First-principles data

[r2SCAN] zinc indium tin nitride (ZnIn2SnN4) (I-42m), temperature: 300: maximum directional lattice thermal conductivity at 300 K from the Boltzmann transport equation with r2SCAN = 50.27 W m-1 K-1, average LTC at 300 K excluding isotope scattering, from r2SCAN Boltzmann transport calculations = 53.27 W m-1 K-1, fractional four-phonon contribution to the inverse lifetime of heat-carrying phonons at 300 K from Boltzmann transport theory at the r2SCAN level = 6 %, phonon MFP at 50% of cumulative κ_L at 300 K from the Boltzmann transport equation with r2SCAN = 181.2 nm
[r2SCAN] beta-PtO2 (Pnnm), temperature: 600, doping: 21: theoretical band gap of the band structure used (negative for band overlap) = 0.88 eV
[a fit to the RPA's screening (on r2SCAN's bands)] BaHgSiTe4 (I-4): inverse screening radius = 1.15 Å⁻¹
[HSE06] HgAu2O4 (I41/a): theoretical band-gap energy = 2.12 eV
[r2SCAN+rVV10] thallium aluminum sulfide (TlAlS2) (C2/c): net spin moment = 0.00 μB per atom
[r2SCAN+rVV10] CoPtCu2Au7O2 (P3m1): heat of formation = -0.31 eV atom⁻¹
[r2SCAN] Sr-Pd-Zn compound SrPd2Zn2 (I4/mmm): heat of formation = -0.56 eV atom⁻¹
[r2SCAN+rVV10] K3NaNi2Se4 (Pmm2) (remark: without LO-TO splitting): highest Γ-point phonon frequency = 289 cm^-1
[r2SCAN, averaged at 300 K] monoclinic Zn3(BO3)2: mean hole effective mass m_h* = 2.57 m_0
[r2SCAN] Ca-Mg-Pd compound CaMgPd (Pnma): net spin moment = 0.00 μB per atom
[HSE06] silver zinc tin sulfide (Ag2ZnSnS4) (I-4): theoretical E_g (direct) = 1.64 eV
[r2SCAN+U] lithium nickel molybdenum oxide (Li3NiMoO5) (P-1): net spin moment = 0.00 μB per atom